[HSE06 hybrid DFT] HfZrGe₂O₈ [#119] (remark: doubtful: it includes the strain energy of another functional's geometry): alloy formation enthalpy from the I41/amd parent compounds ZrGeO₄ and HfGeO₄ = 0.424 meV/atom